Task: estimate the BEEF-vdW result for LuCo3B2 [P6/mmm, No. 191].
Answer: spin moment of Co 0.00 μB

Task: estimate the r2SCAN-L result for CoGa3 [P42/mnm].
Answer: spin moment of Co 0.00 μB